Simulation summary

When tetragonal MnSrP$_2$ (I4/mmm) (under 1.5 GPa pressure) is calculated with WC, the net spin moment is 0.00 μ_B/atom.

We ran r2SCAN on tetragonal Au$_4$Sc$_3$ (I4/mmm) and found that its c$_{33}$ is 162.4 GPa, its c$_{44}$ is 46.30 GPa, its Poisson's ratio (Voigt–Reuss–Hill average) is 0.323, its polycrystalline longitudinal sound velocity is 3.788 km/s, its shear sound speed (polycrystalline) is 1.938 km/s and its Debye temperature derived from elastic moduli is 240.5 K.

We ran PBEsol on tetragonal Ni$_4$Co$_4$N (I4/mmm) (uniaxial strain ∥ [001]: +3.6%) and found that its net spin moment is 0.84 μ_B/atom.

We ran SevenNet-0 (machine-learned potential) on orthorhombic AlGa$_2$NiCu$_2$Ti$_3$ (Amm2) and found that its formation energy is -0.44 eV atom⁻¹.